{"compound": "bare Ru(0001) versus 4H-SiC(0001), with one OH on each top Si atom", "system": "initial uptake of tricarbonyl(trimethylenemethane)ruthenium after the inhibitor aniline (100 Pa; a full layer wherever it stays), precursor gas at 10 Pa", "method": "transition-state theory on rev-vdW-DF2//r2SCAN+rVV10 (no better than guessing on published processes)", "remark": "this method missed its lab check on sticking probabilities; first steps on ideal surfaces, not a film's selectivity; this approach missed its lab check on selectivity; uptake on Ru(0001) may be too high; uptake on hydroxylated SiC may be too high", "log10 of the uptake rate on Ru(0001) over that on hydroxylated SiC (150 °C)": 22.6, "log10 of the uptake rate on Ru(0001) over that on hydroxylated SiC (250 °C)": 19.0, "log10 of the uptake rate on Ru(0001) over that on hydroxylated SiC (350 °C)": 16.5}